tetragonal PdNaPSe4 [I4/mcm, tetragonal], -1.5% (100) biaxial strain, out-of-plane dimension fixed
functional: GGA-PBEsol
CBM effective mass: 0.35 mₑ

3C-SiC, -0.5% uniaxial deformation along [001]
functional: GGA-PBE
remark: doubtful: the result may have an error that comes from the set-up or the analysis
CBM effective mass: 0.30 mₑ
observed: unstrained SiC (3C, F-43m): electron mass = 0.32 m_e (conductivity)